First-principles data

* BAl<sub>2</sub>AsSb<sub>2</sub> (Cm): HSE06@PBE calculated electronic band gap 0.9 eV
* tetragonal CuMnAs (P4/nmm), (001) biaxial strain, ε = +1.5%: MACE-MPA-0 (machine-learned potential) strain energy 1.399 meV/atom, average of the two in-plane principal stresses (tension taken as positive) 1.037 GPa
* Mo<sub>3</sub>WTe<sub>8</sub> (Imm2): r²SCAN+rVV10 (remark: doubtful) electron effective mass 0.50 m_0
* Zr3Ge3N8 (R-3m): SevenNet-0 (machine-learned potential) formation energy per atom -0.6 eV atom⁻¹
* Al<sub>2</sub>BP<sub>3</sub> (C222<sub>1</sub>), C2221 ordering: r²SCAN (remark: doubtful: it includes the strain energy of another functional's geometry) ΔE relative to the I-4m2 configuration -75.47 meV/atom
* cubic perovskite BaTiO<sub>3</sub>, initial space group: Pm-3m: GGA-PBE formation energy per atom -3.1 eV atom⁻¹ [experiment: BaTiO3 (P4mm): formation enthalpy = -1659.8 kJ/mol, or -3.4405 eV/atom (298 K)]
* Ti2GaAl (P4/mmm), +1.5% uniaxial strain along [110]: GGA-PBE unit cell dimension a 2.837 Å, c-axis lattice parameter 7.984 Å, mass density 4.973 g cm⁻³, ⟨d<sub>NN</sub>⟩ 2.804 Å, distance from titanium to the closest atom in its first coordination shell 2.793 Å, d<sub>max</sub> from Ti to its first coordination shell 2.867 Å
* In3GaAl4O12 (R3), at 5 GPa: GGA-PBEsol hole eff. mass (directional harmonic avg.) 2.635 m_0